Computed values

harmonic transition-state theory on r2SCAN+rVV10//rev-vdW-DF2 run on the reaction Al(acac)(CH3)2* → Al(CH3)2* + acac* on Rh(111), acac: acetylacetonate (remark: the same calculation in rev-vdW-DF2 missed its lab check on barriers; a bond is so stretched that an adsorbate may be little more than its pieces; the slab's lower magnetic state isn't used) finished: lg(k_fwd/s⁻¹) at 200 °C = 1.7, lg(k_fwd/s⁻¹) at 300 °C = 4.0, lg(k_fwd/s⁻¹) at 400 °C = 5.6
harmonic transition-state theory on rev-vdW-DF2 run on dissociation of adsorbed Ir(CH3C(O)CC(CH3)O) into Ir* and CH3C(O)CC(CH3)O* on Ir(211) (remark: this method missed its lab check on barriers; no saddle, and the path may rise further) finished: lg(k_fwd/s⁻¹) at 200 °C = 6.5, lg(k_fwd/s⁻¹) at 300 °C = 7.5, lg(k_fwd/s⁻¹) at 400 °C = 8.3, log10 of the reverse rate constant in s⁻¹ at 300 °C, per site at unit coverages = 5.9
harmonic transition-state theory on r2SCAN+rVV10//rev-vdW-DF2 run on decomposition of chemisorbed or physisorbed CH3NHCH2CH2N(CH3)CH3 to surface-bound CH3N(CH3)CH2CH2NCH3 and H on Ni/Si-terminated NiSi(111) (remark: the same calculation in rev-vdW-DF2 missed its lab check on barriers) finished: lg(k_fwd/s⁻¹) at 200 °C = 7.3, lg(k_fwd/s⁻¹) at 300 °C = 8.4, lg(k_fwd/s⁻¹) at 400 °C = 9.2, log10 of the reverse rate constant in s⁻¹ at 300 °C, per site at unit coverages = 0.4, reactive sticking coefficient at 300 °C (log10) = 0.0
harmonic transition-state theory on rev-vdW-DF2 run on the reaction RuCp2* → Ru(Cp)* + (Cp)* on Ru(10-11) (remark: this method missed its lab check on barriers; the saddle is mainly another motion than the bond's breaking) finished: lg(k_fwd/s⁻¹) at 200 °C = 0.1, lg(k_fwd/s⁻¹) at 300 °C = 2.4, lg(k_fwd/s⁻¹) at 400 °C = 3.9, log10 of the reverse rate constant in s⁻¹ at 300 °C, per site at unit coverages = -24.8, reactive sticking coefficient at 300 °C (log10) = -2.3
harmonic transition-state theory on rev-vdW-DF2 run on dissociation of adsorbed CH3N(CH3)CHC(CH2)O into adsorbed CH3N(CH2)CHC(CH2)O and H on Cu(111) (remark: this method missed its lab check on barriers) finished: lg(k_fwd/s⁻¹) at 200 °C = 5.9, lg(k_fwd/s⁻¹) at 300 °C = 7.1, lg(k_fwd/s⁻¹) at 400 °C = 8.0, log10 of the reverse rate constant in s⁻¹ at 300 °C, per site at unit coverages = 10.6
harmonic transition-state theory on r2SCAN+rVV10//rev-vdW-DF2 run on step MoCl5* + B* → MoCl4* + BCl* on Mo(110) with a preadsorbed B coverage of 23.2 nm⁻², A = 1.12 nm² (remark: the same calculation in rev-vdW-DF2 missed its lab check on clean surfaces' barriers; the barrier may be too low, as DFT didn't follow the whole path; DFT didn't follow the whole path) finished: log10 k_fwd (s⁻¹ per site, unit coverages) at 200 °C = 8.5, log10 k_fwd (s⁻¹ per site, unit coverages) at 300 °C = 9.2, log10 k_fwd (s⁻¹ per site, unit coverages) at 400 °C = 9.7
harmonic transition-state theory on optB88-vdW//rev-vdW-DF2 run on *SiI3 → *SiI2 + *I on t-MoSi2(112) (tetragonal phase, Si-terminated) (remark: the same calculation in rev-vdW-DF2 missed its lab check on barriers) finished: lg(k_fwd/s⁻¹) at 200 °C = 9.8, lg(k_fwd/s⁻¹) at 300 °C = 10.4, lg(k_fwd/s⁻¹) at 400 °C = 10.8
harmonic transition-state theory on RPBE//rev-vdW-DF2 run on reaction Ti(N(CH3)2)2Cl* + Al(CH3)2Cl2* → Ti(N(CH3)2)2(CH3)Cl* + Al(CH3)Cl2* on Al-terminated Al3Ti(110) (remark: only an estimate, as no saddle converged) finished: log10 k_fwd (s⁻¹ per site, unit coverages) at 200 °C = -6.5, log10 k_fwd (s⁻¹ per site, unit coverages) at 300 °C = -3.4, log10 k_fwd (s⁻¹ per site, unit coverages) at 400 °C = -1.3, log10 of the reverse rate constant in s⁻¹ at 300 °C, per site at unit coverages = 2.1